Task: estimate the LAK with a full core hole on r2SCAN geometries result for an O atom (of a hydroxyl; neighbours Ga at 1.92 Å (which has 4 O), Zn at 1.96 Å (4 O), Zn at 2.39 Å (5 O); H at 0.974 Å; 0.97 Å from the defect) at interstitial H (charge +1; as a hydroxyl; nearest metals Zn at 2.3 Å, Ga at 2.4 Å, Zn at 2.8 Å, Zn at 2.9 Å and Zn at 3.1 Å) in reduced-density amorphous InGaZnO4 (ρ = 5.53 g cm⁻³) (broadening = 1 eV, energy calibrated to expt. ZnO peak) (remark: not checked against measurements; a learned potential made the glass).
Answer: oxygen K-edge photoabsorption cross section at peak 1 of 2 1.73 Mb and absolute height of the 2nd of 2 peaks in the oxygen K-edge absorption spectrum 1.03 Mb

Q: What does ωB97M-V//r2SCAN+rVV10 with a CCSD(T) cluster correction give for the reaction O-SiHCl2* + H2O → O-SiHCl(OH)* + HCl (co-reactant's ligand exchange; following O-H* + SiHCl3 → O-SiHCl2* + HCl; the grafted Si is bonded to one O of the surface) on amorphous SiO2 with 4.1 OH per nm² (1.45 nm² cell) (remark: not checked against measurements; one patch of a glass that a learned potential made)?
A: The precursor-state adsorption energy before reaction (negative = bound) is -0.52 eV, the ΔE_rxn from the separated reactants to the separated products is -0.26 eV, the reaction energy excluding product desorption (separated reactants to adsorbed products) is -0.59 eV and the E_des (product) is 0.33 eV.